V$_7$SbO$_{20}$ in P1 was studied in r2SCAN, of the electrons alone, at long wavelengths, where its Δn equals 0.311 and its refractive index equals 2.362.
Within r2SCAN, LiBa2Mg2Ga5N8 in Pm is found to have a net magnetic moment μ of 0.0 μ_B/atom.
NbSiTe in P4/nmm was studied in r2SCAN+D4, where its shear modulus equals 33 GPa and its Young's modulus (Y) equals 83 GPa.
Y$_4$C$_2$Se in R$\bar{3}$m was studied in vdW-DF3-opt2, where its average volume per atom equals 21 Å³/atom.
Within r2SCAN, WMo$_2$Tc$_3$Al in P4/mmm is found to have an E$_{form}$ of -0.2 eV/atom.
Within r2SCAN with independent particles and HSE06's gap, Ba$_{13}$GeO$_{14}$ in P2$_1$/m (gap: HSE06, wavelength: 589, thickness: 500) is found to have a spread in the absorption edge across light polarizations of 1.62 eV, an α at λ = 589 nm of 2.85 per μm, a theoretical maximum solar cell efficiency for a film 500 nm thick of 26.5 % and an ε$_∞$ (IPA) of 4.01.
Within HSE06+D3, WTeSe in Pnma is found to have an E$_{form}$ of -0.3 eV/atom.
Within r2SCAN, AgIn$_2$AlO$_5$ in P$\bar{6}$m2 is found to have an optical dielectric constant of 4.36, a lowest optical phonon frequency ω$_{opt}$(Γ) of 70 1/cm, a max. Gamma-point phonon frequency (incl. LO/TO splitting) of 781 1/cm and a mean infrared-active phonon frequency of 380 1/cm.
Within Boltzmann equation in r2SCAN+U, CoFe$_3$(PO$_4$)$_4$ in Pm is found to have a relative coherence contribution to the lattice thermal conductivity at 300 K (r2SCAN+U) of 5 % and a mean fractional phonon linewidth ⟨Γ/ω⟩ at T = 300 K from r²SCAN+U of 1.8 %.
Within r2SCAN, Cu3GeSe4 in I-42m is found to have an E$_{form}$ of -0.3 eV/atom.
Within PBEsol, AgNb6S8 in P-6 is found to have an average volume per atom of 17 Å³/atom.
LiPd$_2$Al$_4$ in Fd$\bar{3}$m was studied in r2SCAN, where its net magnetic moment μ equals 0.0 μ_B/atom.